Relaxed structures from a DFT study of these cases:
- bulk polar (Pca21) HfO2; stress-free
- bulk hcp Ru; stress-free
- a shorted capacitor of polar (Pca21) HfO2 (111) between Ru(0001) electrodes; 6 cation planes thick, hcp Ru strained to fit the film, abrupt single-domain model

They can include metastable forms, forms that only their symmetry keeps from distorting, and reference structures, such as a clean host or a free molecule. Many lattices were held, and may come from another functional. Learned potentials proposed many of the starting structures, and made any amorphous part.

A periodic stack of film and electrode (24 Hf, 46 O and 42 Ru atoms), relaxed in r2SCAN+rVV10 with its third lattice vector free:
112
Lattice="-3.4706 6.1986 0 -7.2375 0 0 -2.2476 -0.4453 30.549" pbc="T T T"
Hf -8.909 3.222 0.127
O -3.512 1.993 0.472
O -6.898 2.932 0.937
O -9.001 5.391 0.909
O -0.648 0.43 1.686
O -4.57 3.759 1.886
O -3.326 0.006 2.039
O -9.083 3.217 2.24
Hf -3.548 2.051 2.705
O -5.461 1.174 2.774
Hf -7.259 2.108 2.835
Hf -8.624 5.271 2.943
Hf -5.137 5.337 3.033
O -6.912 4.102 3.466
O -1.752 1.233 3.781
O -3.195 5.086 3.85
O -4.09 2.556 4.604
O -8.034 5.831 4.908
O -6.812 2.12 5.024
O -5.317 5.328 5.176
O -8.934 3.291 5.67
Hf -6.988 4.141 5.679
Hf -3.495 4.22 5.776
Hf -1.391 1.179 5.854
Hf -5.132 1.26 5.965
O -6.916 0.012 6.399
O -5.199 3.344 6.723
O -3.189 1.008 6.79
O -7.547 4.648 7.567
O -8.046 1.737 7.835
O -3.037 4.231 7.962
O -5.316 1.237 8.103
Hf -6.991 0.058 8.615
O -5.163 5.394 8.615
Hf -3.488 0.133 8.713
Hf -4.857 3.287 8.801
Hf -8.601 3.363 8.905
O -3.157 2.122 9.345
O -6.657 3.095 9.724
O -8.666 5.459 9.667
O -7.549 0.561 10.509
O -4.292 3.824 10.784
O -3.024 0.154 10.893
O -8.786 3.328 11.031
O -5.165 1.312 11.591
Hf -3.22 2.157 11.559
Hf -6.969 2.252 11.649
Hf -8.323 5.4 11.732
Hf -4.822 5.456 11.849
O -6.634 4.238 12.263
O -8.683 1.377 12.642
O -10.106 5.161 12.62
O -3.778 2.647 13.498
O -4.19 -0.195 13.71
O -6.522 2.325 13.838
O -5.002 5.374 13.964
Hf -10.476 4.28 14.641
Hf -6.742 4.367 14.558
Hf -8.213 1.274 14.693
Hf -4.914 1.377 14.727
O -8.608 3.502 14.684
O -6.61 0.069 15.04
Ru -3.989 3.055 17.037
Ru -9.184 1.316 17.147
Ru -8.522 3.915 17.051
Ru -5.949 4.876 17.118
Ru -10.536 5.822 17.123
Ru -4.442 0.46 17.186
Ru -6.481 2.234 17.164
Ru -8.649 -0.159 19.198
Ru -6.025 0.726 19.211
Ru -8.084 2.489 19.189
Ru -5.452 3.39 19.207
Ru -10.097 4.254 19.156
Ru -7.488 5.123 19.188
Ru -3.446 1.614 19.253
Ru -4.503 0.418 21.304
Ru -9.122 1.314 21.304
Ru -6.53 2.206 21.287
Ru -3.912 3.104 21.293
Ru -8.561 3.975 21.292
Ru -5.946 4.863 21.293
Ru -10.573 5.734 21.29
Ru -8.66 -0.177 23.437
Ru -6.04 0.717 23.425
Ru -3.456 1.607 23.442
Ru -8.075 2.491 23.422
Ru -5.459 3.385 23.441
Ru -10.103 4.247 23.449
Ru -7.481 5.151 23.461
Ru -9.138 1.321 25.527
Ru -6.529 2.206 25.52
Ru -10.563 5.753 25.528
Ru -4.511 0.425 25.584
Ru -3.942 3.075 25.581
Ru -8.53 3.965 25.558
Ru -5.946 4.862 25.61
Ru -8.04 2.496 27.532
Ru -10.075 4.238 27.538
Ru -8.561 -0.075 27.579
Ru -6.038 0.696 27.559
Ru -3.434 1.548 27.599
Ru -5.516 3.367 27.65
Ru -7.56 5.124 27.671
O -10.065 4.014 29.51
O -7.861 0.644 29.72
O -3.337 1.171 29.652
O -5.548 3.72 29.774
O -7.716 4.864 30.119
Hf -7.414 2.733 30.406
Hf -5.776 5.723 30.372
Hf -9.572 5.749 30.453

A periodic stack of film and electrode (24 Hf, 46 O and 42 Ru atoms), relaxed in r2SCAN+rVV10 with its third lattice vector free:
112
Lattice="-3.4706 6.1986 0 -7.2375 0 0 -0.9793 0.158 30.5157" pbc="T T T"
Hf -8.857 3.189 0.081
O -3.297 1.952 0.518
O -8.799 5.213 0.788
O -6.96 2.995 0.89
O -0.586 0.441 1.684
O -4.547 3.704 1.947
O -6.75 6.194 2.113
O -9.045 3.207 2.288
O -5.425 1.146 2.686
Hf -3.472 2.02 2.763
Hf -7.22 2.1 2.873
Hf -8.562 5.243 2.949
Hf -5.089 5.321 3.072
O -6.853 4.077 3.472
O -1.678 1.204 3.803
O -3.143 5.08 3.851
O -4.046 2.519 4.625
O -7.986 5.81 4.891
O -6.753 2.089 5.015
O -5.268 5.3 5.192
O -8.885 3.265 5.653
Hf -6.944 4.113 5.701
Hf -3.447 4.194 5.801
Hf -1.34 1.156 5.895
Hf -5.086 1.227 6.001
O -10.33 6.184 6.406
O -5.163 3.309 6.728
O -3.146 0.982 6.795
O -7.52 4.631 7.566
O -7.973 1.738 7.829
O -2.99 4.194 7.946
O -5.269 1.21 8.127
O -5.121 5.384 8.554
Hf -10.421 6.222 8.64
Hf -3.456 0.097 8.745
Hf -4.815 3.275 8.82
Hf -8.558 3.345 8.934
O -3.093 2.092 9.338
O -6.613 3.106 9.741
O -8.646 5.419 9.677
O -7.545 0.555 10.499
O -4.182 3.888 10.718
O -2.99 0.075 10.88
O -8.729 3.33 11.071
O -5.122 1.279 11.498
Hf -3.183 2.135 11.536
Hf -6.933 2.199 11.669
Hf -8.268 5.367 11.773
Hf -4.782 5.438 11.901
O -6.523 4.191 12.315
O -1.444 1.332 12.612
O -10.076 5.293 12.698
O -3.861 2.805 13.286
O -7.581 5.997 13.672
O -6.516 2.17 13.795
O -4.952 5.483 14.084
O -8.552 3.496 14.339
Hf -6.66 4.247 14.528
Hf -3.176 4.266 14.614
Hf -8.243 1.301 14.689
Hf -4.817 1.356 14.725
O -6.468 0.104 15.259
O -2.892 1.633 15.362
O -4.946 3.375 15.417
Ru -5.841 0.386 17.332
Ru -3.062 1.349 17.398
Ru -7.769 2.284 17.439
Ru -5.163 3.178 17.442
Ru -7.218 4.878 17.413
Ru -9.744 4.013 17.489
Ru -4.579 5.775 17.463
Ru -4.69 1.62 19.424
Ru -7.285 0.758 19.47
Ru -2.068 2.506 19.496
Ru -6.716 3.424 19.497
Ru -4.087 4.29 19.493
Ru -8.725 5.183 19.495
Ru -6.133 6.054 19.469
Ru -5.739 0.468 21.584
Ru -3.148 1.337 21.585
Ru -7.765 2.229 21.588
Ru -5.153 3.103 21.583
Ru -9.791 3.997 21.591
Ru -7.186 4.891 21.592
Ru -4.589 5.773 21.582
Ru -7.285 0.731 23.727
Ru -4.672 1.622 23.73
Ru -9.324 2.513 23.732
Ru -6.707 3.4 23.719
Ru -4.098 4.292 23.729
Ru -8.743 5.163 23.732
Ru -6.113 6.059 23.74
Ru -5.735 0.442 25.836
Ru -7.777 2.227 25.796
Ru -5.167 3.109 25.799
Ru -9.789 3.974 25.847
Ru -7.191 4.892 25.816
Ru -3.119 1.337 25.873
Ru -4.571 5.779 25.877
Ru -4.66 1.607 27.847
Ru -6.746 3.411 27.806
Ru -7.186 0.85 27.927
Ru -4.123 4.239 27.873
Ru -8.715 5.121 27.912
Ru -9.272 2.488 27.97
Ru -6.204 6.038 27.97
O -4.296 4.294 29.949
O -6.568 1.322 30.04
O -6.392 5.533 30.241
Hf -4.741 0.209 30.431
Hf -4.394 6.243 30.395
Hf -6.111 3.306 30.488
